Computed values

Calculations on rhombohedral Ag<sub>3</sub>TaSSe<sub>3</sub> (R3m, rhombohedral) with DFT-PBEsol yield a C<sub>13</sub> of 21.20 GPa, a C<sub>33</sub> of 40.76 GPa, a C<sub>44</sub> of 17.68 GPa, a VRH Poisson's ratio of 0.294, a polycrystalline longitudinal elastic wave velocity v<sub>l</sub> of 2.738 km/s and a v<sub>t</sub> (polycrystal) of 1.479 km/s. Calculations on tetragonal VIr<sub>3</sub> (I4/mmm, tetragonal) with hybrid DFT (HSE06) yield a C<sub>13</sub> of 232.3 GPa, a C<sub>33</sub> of 629.5 GPa, a C<sub>44</sub> of 271.8 GPa, a VRH Poisson's ratio of 0.248, a polycrystalline longitudinal elastic wave velocity v<sub>l</sub> of 5.859 km/s and a v<sub>t</sub> (polycrystal) of 3.391 km/s.